Simulation summary

Fe5Si3 (Cmmm) / DFT-r2SCAN / density of states within about 0.4 eV of the Fermi level: 0.406 states/eV per atom / spin polarisation near the Fermi level: 47.17 % / largest spin moment on one atom: 2.870 μB / orbital moment of the most magnetic element: 0.006 μB; vs measured: Fe5Si3 (Mn5Si3 type, P63/mcm): ordered moment = 1.05 μB (for Fe, one of two inequivalent Fe sites)
Ti6Al3C2N (P6322) / vdW-DF-cx / density of states within about 0.4 eV of the Fermi level: 0.412 states/eV per atom
Pb4SnTe5 (lead tin telluride) (I4/mmm), (110)-oriented surface, film thickness 9.6 Å / DFT-HSE06 / calculated smallest direct gap: 1.101 eV; vs measured: Pb0.8Sn0.2Te (alloy, Fm-3m): band gap = 0.21 eV (300 K, p-type, near-surface region, from extrapolation of capacitance curve, electrolyte capacitance-voltage)
Y4ScP5 (yttrium scandium phosphide) (I4/m), neutral native phosphorus interstitial (P_i), periodic cell with 30 atoms / DFT-r2SCAN / density of states within about 0.4 eV of the Fermi level: 0.156 states/eV per atom
Co7Cu (Fm-3m), neutral Co-on-Cu antisite, 32-atom cell, Cu-rich / DFT-PBEsol / formation energy: -0.63 eV
KLaSSe (R3m), (11-20)-oriented surface, film thickness 10.8 Å / DFT-r2SCAN / surface energy: 0.69 J/m²
NaLuPo2 (R-3m), (11-20)-oriented surface, film thickness 8.8 Å / DFT-HSE06 / ionization energy: 5.05 eV
ordered Mg0.75Zn0.25O (P-43m), zinc-site gallium (Ga_Zn), 1-in-4 replacement / DFT-HSE06 (remark: doubtful: it includes the strain energy of another functional's geometry) / substitution energy: 1.01 eV